Task: estimate the vdW-DF-cx result for orthorhombic NbRuMo4 (Cmmm, orthorhombic).
Answer: density of electronic states g(E) within roughly 0.2 eV on either side of the Fermi level 0.913 states/eV per atom

Task: estimate the TPSS result for tetragonal Pb2SnCd2Se5 (I4mm, tetragonal).
Answer: density of electronic states g(E) within roughly 0.2 eV on either side of the Fermi level 0.072 states/eV per atom

Task: estimate the LDA result for trigonal Mg6Ni2Ag (P-3m1, trigonal) (in the Mg6Ir2Ag lattice).
Answer: density of electronic states g(E) within roughly 0.2 eV on either side of the Fermi level 0.453 states/eV per atom

Task: estimate the r2SCAN+D3(BJ) result for trigonal TaPt2S2Se4 (P3m1, trigonal).
Answer: density of electronic states g(E) within roughly 0.2 eV on either side of the Fermi level 0.259 states/eV per atom

Task: estimate the PBEsol result for orthorhombic ScTe2 (Immm, orthorhombic) (+1.5% strain along the [010] axis, no transverse cell relaxation).
Answer: density of electronic states g(E) within roughly 0.2 eV on either side of the Fermi level 0.367 states/eV per atom and σ_uniaxial (tensile > 0) 2.057 GPa

Q: What does AM05 give for trigonal Tl2CrF6 (P-3m1, trigonal)?
A: The density of electronic states g(E) within roughly 0.2 eV on either side of the Fermi level is 0.779 states/eV per atom, the spin polarization near EF is 100 % and the highest spin moment of any atom is 1.939 μ_B.

Q: What does PBEsol give for orthorhombic LaAuSbBi (Pmm2, orthorhombic) (-3% [001] uniaxial strain)?
A: The density of electronic states g(E) within roughly 0.2 eV on either side of the Fermi level is 0.374 states/eV per atom, the total energy per atom referenced to zero strain is 3.719 meV/atom and the σ_uniaxial (tensile > 0) is -1.465 GPa.

Q: What does HSE06 give for tetragonal Mg4ZnGa (P4/mmm, tetragonal) (+3% [100] uniaxial strain)?
A: The density of electronic states g(E) within roughly 0.2 eV on either side of the Fermi level is 0.325 states/eV per atom.

Task: estimate the r²SCAN result for monoclinic ordered TaZr0.5Ti0.5Si2 (Pm, monoclinic) (in the Hf2ZrTiSi4 lattice).
Answer: density of electronic states g(E) within roughly 0.2 eV on either side of the Fermi level 0.489 states/eV per atom

Task: estimate the vdW-DF-cx result for HfZnBi (I4/mmm).
Answer: density of electronic states g(E) within roughly 0.2 eV on either side of the Fermi level 0.459 states/eV per atom

Task: estimate the PBEsol result for monoclinic ordered Zn0.5Hg0.5SnSe2 (P2/m, monoclinic).
Answer: density of electronic states g(E) within roughly 0.2 eV on either side of the Fermi level 0.282 states/eV per atom

Task: estimate the LAK result for hexagonal TaMoC2 (P-6m2, hexagonal) ([0001], [11-20] shear strain component = +6.75%).
Answer: density of electronic states g(E) within roughly 0.2 eV on either side of the Fermi level 0.478 states/eV per atom and mean Fermi velocity ⟨vF⟩ 3.847 10⁵ m/s